{"formula": "La3Rh2PtSn3", "sg": "P-62m", "xc": "DFT-r2SCAN", "average interband ε₂ between 800 and 2500 nm": 16}
{"formula": "Ca2PtSi3", "sg": "Fmmm, #69", "xc": "DFT-r2SCAN", "average interband ε₂ between 800 and 2500 nm": 20}
{"formula": "Zr2CrPd", "sg": "P4/mmm", "xc": "DFT-r2SCAN", "average interband ε₂ between 800 and 2500 nm": 32}
{"formula": "Cr3GaC2", "sg": "P63/mmc, #194", "xc": "DFT-r2SCAN", "average interband ε₂ between 800 and 2500 nm": 36}
{"formula": "Gd2CI", "sg": "P63/mmc, #194", "xc": "DFT-r2SCAN", "average interband ε₂ between 800 and 2500 nm": 11}
{"formula": "Ca2MgIn8", "sg": "P4/mmm, #123", "xc": "DFT-r2SCAN", "average interband ε₂ between 800 and 2500 nm": 59}
{"formula": "TiZnGa2", "sg": "P4/mmm, #123", "xc": "DFT-r2SCAN", "average interband ε₂ between 800 and 2500 nm": 13}
{"formula": "NdPt3B", "sg": "P4mm", "xc": "DFT-r2SCAN", "average interband ε₂ between 800 and 2500 nm": 29}
{"formula": "Ag3Au4Al2", "sg": "C2/m", "xc": "DFT-r2SCAN", "average interband ε₂ between 800 and 2500 nm": 50}
{"formula": "HfCo2Au", "sg": "P4/mmm, #123", "xc": "DFT-r2SCAN", "average interband ε₂ between 800 and 2500 nm": 21}
{"formula": "Ru4RhPt4", "sg": "I4/mmm, #139", "xc": "DFT-r2SCAN", "average interband ε₂ between 800 and 2500 nm": 126}
{"formula": "Ni2PdPtGe2", "sg": "P4mm", "xc": "DFT-r2SCAN", "average interband ε₂ between 800 and 2500 nm": 39}